Calculated properties

Calculations on the aqueous conversion of [Ni(OH)(H2O)5]²⁺ (octahedral, quartet) to [Ni(OH)(H2O)5]²⁺ (octahedral, doublet) with ωB97M-V/SMD//B3LYP-D4 with no outer waters (remark: not checked against measurements; a ligand is largely a radical, so the oxidation state is only formal) yield a standard Gibbs energy change at 25 °C of 18.7 kJ/mol.
With LAK on r²SCAN geometries, we obtain for an In atom (neighbours O at 2.03, 2.08, 2.09, 2.25 and 2.49 Å; nearest metal Ga at 3.23 Å; 4.23 Å from the defect) at an O vacancy (charge +1; the missing O was bonded to 1 In, 2 Ga and 1 Zn; nearest metals Ga at 1.8 Å, Zn at 2.1 Å, In at 2.3 Å, Ga at 2.3 Å and Ga at 3.4 Å) in amorphous InGaZnO<sub>4</sub> (remark: not checked against measurements; a learned potential made the glass; it may ionize in a larger cell; the isotropic part lacks core polarization; this form is never the stable one in HSE06) an isotropic ¹¹⁵In hyperfine coupling of 221 MHz, a principal ¹¹⁵In hyperfine value (smallest in size) of 217 MHz, a principal ¹¹⁵In hyperfine value (middle in size) of 218 MHz and a principal ¹¹⁵In hyperfine value (largest in size) of 229 MHz.
Calculations on gaseous Mg(NEtMe)(OH) (name: (ethylmethylamido)(hydroxo)magnesium) with binary-encounter-Bethe (BEB) theory on Hartree-Fock orbitals with an ωB97M-V threshold (remark: not checked against measurements) yield a total electron-impact ionization cross section at 50 eV of 14.1 Å², a total electron-impact ionization cross section at 70 eV of 15.0 Å², a total electron-impact ionization cross section at 100 eV of 14.6 Å², a total electron-impact ionization cross section at 200 eV of 11.6 Å², a total electron-impact ionization cross section at 500 eV of 6.84 Å² and a total electron-impact ionization cross section at 1000 eV of 4.15 Å².
With HSE06 on r²SCAN geometries, we obtain for an O atom (bonded to 3 In; to 4 In without the defect; 3.00 Å from the defect) at an O vacancy (charge +2; the missing O was bonded to 2 In and 1 Ga; nearest metals In at 2.0 Å, In at 2.2 Å, Ga at 2.3 Å, In at 3.6 Å and Zn at 3.8 Å) in amorphous In-Ga-Zn-O (In:Ga:Zn = 10:1:1) (remark: such values missed their lab check; a learned potential made the glass; includes a lasting rearrangement of the glass) a quadrupole coupling C_Q of ¹⁷O of 5.50 MHz.
Calculations on dichlorobis(cyclopentadienyl)hafnium adsorbed on pristine TiN(100) (1.16 nm² supercell, gas pressure 10 Pa) with transition-state theory on optB88-vdW//r²SCAN+rVV10 (remark: not checked against measurements) yield a log10 of the equilibrium fractional coverage by the intact molecule, ignoring reactions (250 °C) of -2.0.
Calculations on Cr migration by the vacancy mechanism in Rh (space group Fm-3m) (path: the lowest for long-range travel, on Rh's site, paired with a vacancy of Rh) with GGA-PBEsol (remark: this method missed its lab check) yield a migration barrier at a hydrostatic volume change of +1.5% of 1.561 eV, a migration barrier at -1% strain under uniaxial stress along [100] in the most favourable orientation of 1.607 eV and a migration barrier at +1% strain under uniaxial stress along [100] in the most favourable orientation of 1.529 eV.
Calculations on CCHC(O)CHCCHC adsorbed on Ru(0001) with optB88-vdW//rev-vdW-DF2 (remark: the same calculation in rev-vdW-DF2 missed its lab check) yield a formation energy (against CH4(g), H2O(g) and H2(g)) of 6.73 eV.
With r²SCAN, we obtain for an O atom (bonded to 3 Ga; 2.60 Å from the defect) at an O vacancy holding one H (charge -1; as H on metal; the missing O was bonded to 3 Ga; nearest metals Ga at 1.5 Å, Ga at 1.7 Å, Ga at 2.1 Å, Ga at 3.2 Å and Ga at 3.4 Å) in amorphous Ga-Zn-O with Ga:Zn = 5:1 (remark: not checked against measurements; a learned potential made the glass; metals trap two of the electrons, and in HSE06 such forms are almost never as stable as charge +1; without the cell's charged background, about 0.2 eV higher per unit of positive charge; with the core hole its sign may differ) an initial-state O 1s binding-energy shift (relative to its element's mean in the defect-free film) of 0.06 eV and an initial-state O 1s binding-energy shift (relative to the same atom without the defect) of 0.05 eV.
Calculations on Pd<sub>4</sub>SrB (space group Pnma) (r2SCAN-relaxed structure, b < a < c) with r²SCAN + SOC + Boltzmann transport with a constant mean free path (remark: the same calculation in r2SCAN missed its lab check; the mean Hall coefficient's sign depends on the scattering that is assumed; so anisotropic that a polycrystal's value can lie far from the mean) yield an ordinary weak-field Hall coefficient at 295 K (negative if electron-like) (field along a) of 8.96 ×10⁻¹⁰ m³/C, an ordinary weak-field Hall coefficient at 295 K (negative if electron-like) (field along b) of -1.35 ×10⁻¹⁰ m³/C, an ordinary weak-field Hall coefficient at 295 K (negative if electron-like) (field along c) of -7.39 ×10⁻¹⁰ m³/C and an ordinary weak-field Hall coefficient at 295 K (negative if electron-like) (averaged over directions) of 0.071 ×10⁻¹⁰ m³/C.
With transition-state theory on r²SCAN+rVV10, we obtain for the reaction O-H* + MoCl5 → O-MoCl4* + HCl at a full inhibitor layer of butyl(dimethylamino)dimethylsilane (bound by SiMe2(nBu)(NMe2) + H* → SiC6H15* + C2H7N; 2.7 per nm²), less one molecule per cell, on non-crystalline Al<sub>2</sub>O<sub>3</sub> with 7.2 surface OH groups per square nanometer (1.11 nm² supercell, gas pressure 10 Pa) (remark: not checked against measurements; an unconfirmed saddle; one patch of a glass that a learned potential made; the reference layer relaxed to a lower form; the separated products may be too high; the slab has a lower form; with estimated vibrations) a log10 of the net rate per site in s⁻¹, ignoring competing reactions (250 °C) of -0.1, a log10 of the net rate per site in s⁻¹, ignoring competing reactions (400 °C) of -0.4 and a log10 of the net rate per site in s⁻¹, ignoring competing reactions (550 °C) of -0.6.
With B2GP-PLYP-D3(BJ)//ωB97X-D3(BJ), we obtain for the gas-phase dissociation n-C4F9 → CF3CF2CF2CF + F (parent molecule: nonafluorobutyl radical) (remark: not checked against measurements) a bond dissociation energy at 0 K of 4.78 eV.
Calculations on methanesulfonic acid adsorbed on non-crystalline SiO<sub>2</sub> with 4.1 surface OH groups per square nanometer (supercell area of 1.45 nm²) with HSE06-D3(BJ)//r²SCAN+rVV10 (remark: not checked against measurements; one patch of a glass that a learned potential made; the slab has a lower form) yield a molecular adsorption energy (negative if bound) of -1.32 eV.
Calculations on an O atom (bonded to 1 In, 1 Ga and 2 Zn; to 1 In, 1 Ga and 1 Zn without the defect; 3.28 Å from the defect) at an O vacancy holding one H (charge -1; as H on metal; the missing O was bonded to 3 In and 1 Ga; nearest metals Ga at 1.6 Å, In at 2.2 Å, In at 2.4 Å, In at 2.5 Å and Ga at 3.4 Å) in amorphous In-Ga-Zn oxide (In:Ga:Zn = 2:1:2) with r²SCAN (remark: such values missed their lab check; a learned potential made the glass; the structure isn't a minimum in HSE06; it may ionize in a larger cell; metals trap two of the electrons, and in HSE06 such forms are almost never as stable as charge +1) yield a quadrupole coupling C_Q of ¹⁷O of 3.49 MHz and a field-gradient asymmetry η of 0.52.
With a mean-field microkinetic model on optB88-vdW//rev-vdW-DF2 (worse than guessing on published processes), we obtain for the MoCl<sub>4</sub>/Si<sub>2</sub>H<sub>6</sub> thermal ALD process for Mo on Mo(110) (doses: 10 Pa for 2 s then 100 Pa for 10 s, with 5 s purges) (remark: this model missed its lab check; some by-products' volatility is assumed; self-limited growth; the outcome rests on a by-product's vapour pressure, which is very unsure) a net Mo growth per cycle (400 °C) of 7.5 atoms/nm².
Calculations on interstitial H near the interface of SiO2 on Si(001) under 1.5% biaxial compression (5.7 Å into the amorphous SiO2 from interface 1, bonded to 1 O at charge +1, bonded to 1 Si at charge -1) with HSE (remark: one site in one model; a metastable level; this method missed its lab check; includes rebonding) yield a mass-weighted displacement ΔQ between the charge states (0/-1) of 5.1 amu^½ Å.
Calculations on Ta(CH<sub>3</sub>)<sub>3</sub>Cl<sub>2</sub>* → Ta(CH<sub>2</sub>)(CH<sub>3</sub>)<sub>2</sub>Cl<sub>2</sub>* + H* on the Si-terminated TaSi<sub>2</sub>(10-12) surface with rev-vdW-DF2 (remark: this method puts whole depositions too far uphill) yield a reaction energy (each species adsorbed separately) of -0.58 eV.